Formula	Space group	Case	Functional	Remark	Result
copper(I) sulfate	Fddd, #70	sheet, number of layers: 2	r2SCAN+D4	-	mean electron mass 0.79 m_e
As4Se3S3	-	sheet	r2SCAN	doubtful	electron affinity 3.6 eV